At the GAM level, the (110) surface of WPd3Cu2 intermetallic [P4/mmm, #123] (3.9 Å film) shows a work function of 4.59 eV.
According to r²SCAN, the (010) surface of VPd6Cu5 [Cmmm] (5.8 Å film) has a work function of 4.64 eV.
At the GGA-PBEsol level, an aluminum dopant on a cadmium site (Al_Cd) in a sheet of cadmium iodide (CdI2) (1 in 12) shows a work function of 3.88 eV.
At the r²SCAN+SOC level, the (100) surface of YTi2Rh2 intermetallic [I4/mmm, #139] (4.2 Å film) shows a work function of 3.85 eV.
At the r²SCAN level, a (110) surface slab of Sr5MgIn4 intermetallic (about 9 Å thick, with Ga for the outermost In) shows a work function of 3.04 eV.
At the r²SCAN level, the (100) surface of W7Ag intermetallic [Cmmm, #65] (6.3 Å film) shows a work function of 4.19 eV.
At the HSE level, the (100) surface of La3Pd2Si2N3 [I4/mmm] (3.9 Å film) shows a work function of 2.61 eV.
At the TM level, the (100) surface of Pd6Au2Ag intermetallic [C2/m, #12] (8.4 Å film) shows a work function of 4.96 eV.
According to optB86b-vdW, the (001) surface of Sn2HgBi2 intermetallic [P-1, #2] (5.7 Å film) has a work function of 4.38 eV.
At the DFT-LDA level, a (110)-oriented Ti2Ni2GeSi surface [Pmc2_1, #26] (9.7 Å film) shows a work function of 5.08 eV.
At the vdW-DF-C09 level, the (11-20) surface of BaRh2In [R-3m] (6.9 Å film) shows a work function of 2.94 eV.
At the HSE12s level, the (101) surface of Zr5MoRh4 intermetallic [P4/mmm, #123] (12.9 Å film) shows a work function of 3.89 eV.